Calculated properties

When a (10-17) slab of calcite-type scandium borate (outermost layer a half layer of ScO2, subsurface BO, from the bulk band edges) is calculated with HSE, the IP is 8.3 eV.

When the (102) surface of Ca3MgO4 (Pmmm) (ending in Ca3MgO4 over Ca3MgO4, from the bulk band edges) is calculated with HSE, the IP is 5.1 eV.

When a (0001) slab of TiCrC2 (P6_3/mmc) (outermost layer Ti, subsurface C) is calculated with r²SCAN, the electron work function is 4.3 eV.

When the point defect V_O in low clinoenstatite magnesium metasilicate (reduced coordinates (0.39, 0.22, 0.51), position 4e) is calculated with DD-RSH-CAM (remark: further charges may be stable), the E_ZPL (hole capture, initial charge -1) is 8.42 eV, the d_FC (hole capture, initial charge state -1) is 1.86 eV, the avg. phonon energy (h⁺ capture at q = -1) is 74 meV, the S (Huang–Rhys, lower bound) for h⁺ capture at q = -1 is 25.1, the classical nonradiative hole-trapping barrier (defect charge -1 before capture) is 5.81 eV and the photoluminescence peak energy for radiative recombination of a valence-band hole with the defect in charge state -1 is 6.57 eV.